First-principles data

DFT (PBEsol) run on Al5InTe3Se3, two-dimensional crystal finished: mixing energy relative to isostructural In2TeSe and Al2TeSe sheets = 5.825 meV atom⁻¹